Computed values

According to VASP (PBE), 4H-BP with a thickness of 9 µm and a doping density of 2 × 10^15 cm^-3 (remark: an upper limit) has a decimal logarithm of the current density due to tunnelling at breakdown of -20 A/cm².
According to VASP (mBJ), a cubic (3C) C drift region of thickness 32 µm and dopant density 2 × 10^15 cm^-3 (remark: an upper limit) has a decimal logarithm of the current density due to tunnelling at breakdown of -20 A/cm².
At the VASP (PBE) level, Al3InP4 (3 µm, 1e15 cm⁻³ doping) (remark: an upper limit) shows a decimal logarithm of the current density due to tunnelling at breakdown of -20 A/cm².
At the VASP (PBE) level, a 10-µm-thick wurtzite GaP drift layer doped at 6×10¹⁵ cm⁻³ (remark: an upper limit) shows a decimal logarithm of the current density due to tunnelling at breakdown of -20 A/cm².
According to VASP (PBE), a 4-µm-thick zinc-blende BN drift layer with a doping concentration of 4×10¹⁵ cm⁻³ (remark: an upper limit) has a decimal logarithm of the current density due to tunnelling at breakdown of -20 A/cm².